First-principles data

crystal & symmetry & system & functional & remark & result \\
\hline
amorphous In-Ga-Zn oxide (In:Ga:Zn = 2:1:1) & - & O atom (bonded to 1 In, 1 Ga and 1 Zn; 3.22 Å from the defect) at an O vacancy holding one H (charge +1; as H on metal; the missing O was bonded to 2 In and 2 Zn; nearest metals Zn at 1.8 Å, Zn at 2.0 Å, In at 2.3 Å, In at 2.6 Å and Ga at 3.4 Å) & LAK on r2SCAN geometries & such values missed their lab check; a learned potential made the glass & quadrupole coupling C_Q of ¹⁷O 4.17 MHz \\
elementary step cyclo[CH$_{2}$CH$_{2}$CHCHCH$_{2}$CHCHCH]* → cyclo[CCH$_{2}$CH$_{2}$CHCHCH$_{2}$CHCH]* + H* on the Rh(211) surface & - & - & harmonic transition-state theory on rev-vdW-DF2 & this method missed its lab check on barriers & log10 of the forward rate constant in s⁻¹ (200 °C) 10.6; log10 of the forward rate constant in s⁻¹ (300 °C) 11.0; log10 of the forward rate constant in s⁻¹ (400 °C) 11.3; log10 of the backward rate constant in s⁻¹ (300 °C, per site at unit coverages) 7.2 \\
tetragonal hafnium oxide & P4$_{2}$/nmc, #137 & P$_\text{O}$ defect & r²SCAN & this charge state isn't settled & distance from the P atom to its nearest neighbour, O (charge +7) 1.66 Å; displacement of the P atom from the lattice site (charge +7) 1.64 Å; distance from the P atom to its nearest neighbour, Hf (charge -1) 2.39 Å; displacement of the P atom from the lattice site (charge -1) 0.33 Å \\
bixbyite indium oxide & - & H$_\text{i}$–C$_\text{O}$ pair, charge -1, C1 symmetry, local vibrational mode: the highest of 4, mainly a stretch of C-H & r²SCAN & - & harmonic wavenumber 3044 cm-1; harmonic wavenumber (D in place of the defect's H) 2232 cm-1; harmonic wavenumber (¹³C in place of ¹²C at the defect's C) 3035 cm-1 \\
the aqueous cleavage of the Ge-N bond of Ge(OH)3-NHGeH3 (a cluster model of germanium oxynitride) by HF with H3O⁺ & - & 3 further explicit waters, etchant at 1 mol/L, its parts already together, associative path & ωB97M-V/SMD//B3LYP-D4 & this method missed its lab check & Gibbs energy barrier at 25 °C (largest rise from the reactants or any minimum reached first) 56.3 kJ/mol; log10 of the Eyring rate per bond in s⁻¹ (25 °C, 1 mol/L of preassociated etchant) 2.9 \\
sellaite (magnesium fluoride) & - & P$_\text{i}$ defect & G₀W₀@r2SCAN + r2SCAN relaxation energies & a lower state may be missing; an unsure finite-size correction; the host's gap may be too narrow; not converged with the cell's size; not checked against measurements & transition level above valence band (+5/+3) 3.89 eV; transition level above valence band (+3/+2) 5.56 eV; transition level above valence band (+2/+1) 6.29 eV \\
rhombohedral ordered PbZr$_{0.5}$Ti$_{0.5}$O$_{3}$ & R3m, #160 & Nb$_\text{Ti}$ defect, chemical potentials referenced to the elemental phases & HSE06 & a hybrid suits this metal reservoir poorly; not checked against measurements & formation energy with Fermi level in mid gap 0.44 eV; most stable charge with Fermi level in mid gap 1 e; formation energy with Fermi level at valence band top (charge +1) -1.53 eV \\
α-gallium oxide & - & F$_\text{O}$ defect, defect charge of +1 & HSE06 & - & on-site force constant of F (softest direction) 4.7 eV/Å²; on-site force constant of F (intermediate direction) 7.2 eV/Å²; on-site force constant of F (stiffest direction) 10.3 eV/Å² \\
B2 MgAg & Pm-3m & - & r²SCAN & not checked against measurements & squared Drude plasma energy 74.4 eV² \\
the aqueous equilibrium [MoO(O2)2(H2O)2] + H2O2 ⇌ [MoO(H2O2)(O2)2(H2O)] + H2O & - & ligand, in any protonation state: peroxide & PBE0-D3(BJ)/SMD//B3LYP-D4 with no outer waters & not checked against measurements, and ωB97M-V/SMD's mean absolute error on binding constants is 8.1 log units & log10 of the equilibrium constant at 25 °C -2.5 \\
a-InGaZnO (In:Ga:Zn = 4:2:3) & - & O atom (bonded to 2 In and 2 Zn; 3.68 Å from the defect) at interstitial H (charge -1; as a hydroxyl; nearest metals Zn at 2.3 Å, Ga at 2.5 Å, Zn at 2.6 Å, In at 2.8 Å and Zn at 2.9 Å) & r²SCAN & not checked against measurements; a learned potential made the glass; it may ionize in a larger cell; metals trap two of the electrons, and in HSE06 such forms are almost never as stable as charge +1; includes a lasting rearrangement of the glass; without the cell's charged background, about 0.2 eV higher per unit of positive charge; with the core hole its sign may differ & initial-state O 1s binding-energy shift (relative to its element's mean in the defect-free film) -0.25 eV; initial-state O 1s binding-energy shift (relative to the same atom without the defect) -0.19 eV \\
amorphous Si$_{28}$B$_{6}$P$_{4}$O$_{75}$ (BPSG, 3 B : 2 P : 14 Si) & - & one He atom, lowest-energy interstitial site of one cell, centre 2.92 Å from the nearest pristine host atom, shortest contact with the host He···O 2.94 Å & r2SCAN+rVV10 & not checked against measurements; the glass is a bond-switching model & solution energy (from the free gas, negative if bound) -0.04 eV; zero-point correction to the solution energy 0.02 eV \\
gaseous C2H6 & - & 10 Pa mixed with 100 Pa of N$_{2}$ & unimolecular rate theory on CCSD(T)//PBE0-D3(BJ) & the same calculation in ωB97M-V missed its lab check on main-group rates; faster routes may be missing & log10 of an upper bound on the total one-step unimolecular decomposition rate in s⁻¹ (100 °C) -34.4; log10 of an upper bound on the total one-step unimolecular decomposition rate in s⁻¹ (200 °C) -23.7; log10 of an upper bound on the total one-step unimolecular decomposition rate in s⁻¹ (300 °C) -16.8; log10 of an upper bound on the total one-step unimolecular decomposition rate in s⁻¹ (400 °C) -12.0 \\
an extra Bi atom in hydrogenated amorphous silicon carbonitride (SiCN:H) with 39% H & - & charge -1, Fermi level at mid-gap, mean over cells' lowest sites & HSE06 on r2SCAN geometries & not checked against measurements; the glass is a bond-switching model & solution energy (against a free Bi atom) -0.04 eV \\
otherwise clean GaN(10$\bar{1}$0) surface & - & reaction Ga(CH3)2* → GaCH3* + CH3* (decomposition of an adsorbed fragment; the group's CH3 moves to a surface Ga atom that is three or more bonds from its site, and its Ga atom bonds to a surface N atom that is two bonds from its site) at two bonded surface atoms (Ga-H and N-Ga(CH3)2), in-plane supercell area 1.32 nm² & HSE06-D3(BJ)//r2SCAN+rVV10 & not checked against measurements & reaction energy -0.17 eV; reaction energy (to the product, at the best site found) -0.37 eV \\
gas-phase dissociative electron attachment e⁻ + Mo(NtBu)2H2 → Mo(NtBu)H2 + NtBu⁻ & - & - & ωB97M-V//ωB97X-D3(BJ) & not checked against measurements; the double hybrid and the other functionals disagree & thermochemical threshold energy at 0 K 4.60 eV \\